compound, symmetry, method, result
AgPt(CN)3, Cc, r²SCAN, static relative permittivity 3.4
BiRbF4, P2_1, rev-vdW-DF2, E_f -2.64 eV per atom
scheelite-type BiLiF4, -, DD-r2SCANH with spin-orbit coupling, "DD-r²SCANH direct–fundamental gap difference Eg,dir − Eg 0.26 eV"
TiCsOF3, P31m, r²SCAN, dn_avg/dP 22.48 10⁻³ per GPa; maximum stress-optic coefficient 28.72 per TPa; maximum M2 (longitudinal acoustic mode) 79.7 10⁻¹⁵ s³/kg; maximum Brillouin figure of merit n⁷p²/(ρv) 600.8 10⁻⁹ m² s/kg
TiZr2Pb3O9, P3m1, HSE, E_f -2.47 eV per atom
OsLuC, P4/mmm, r2SCAN+rVV10, current spin polarization P (majority minus minority) 0.0 %; rms group velocity of electrons at the Fermi energy 8.27 10⁵ m/s; min. plasma freq. over all directions 4.05 eV; ρ × λ 10.2 10⁻¹⁶ Ω m²; ρλ along the best axis 4.9 10⁻¹⁶ Ω m²; worst-axis ρλ product 22.5 10⁻¹⁶ Ω m²
NeCaF2, Fm-3m, r²SCAN, bulk modulus K 83 GPa
Zn2RaP2, P-3m1, r²SCAN, hole effective mass in the heaviest direction 0.84 mₑ; vertical energy spacing from the valence band edge to the next band below 0.00 eV; smallest splitting between the lowest and next conduction bands near the conduction band minimum 0.51 eV; smallest energy separation to the next band among states near the valence band maximum 0.00 eV; abs(Ec↑ − Ec↓) 0.00 eV; splitting between the spin-up and spin-down valence band maxima 0.00 eV
TlCuHfS3, Cmcm, "r2SCAN, of the electrons alone, at long wavelengths", refr. index 2.955; birefringence δ 0.381
Zr2NH, P3m1, GGA-PBEsol, resistivity ρ at 300 K 18.4 micro-ohm cm
Cs2AuH, P4/mmm, r²SCAN, crystallographic density Dx 5.73 g/cm³; E_compound − E_competing phases 28 meV/atom; E_coh per atom 2.07 eV per atom
SnTiBa2O6, Amm2, r2SCAN+rVV10, total magnetic moment per atom 0.00 μB per atom
GaSrAsO, R3m, r²SCAN, volume 21.0 Å^3/atom
AgKO, Ibam, the Bethe-Salpeter equation (on r2SCAN's bands), S1 exciton binding energy (BSE) 0.480 eV; ΔEST 204.6 meV
tetragonal palladium sulfide, -, "r2SCAN, of the electrons alone, at long wavelengths", birefringence δ 0.378; refr. index 4.427
Re6Ba16O37, C2/m, r²SCAN, crystallographic density Dx 6.81 g/cm³; E_compound − E_competing phases -29 meV/atom; E_coh per atom 5.74 eV per atom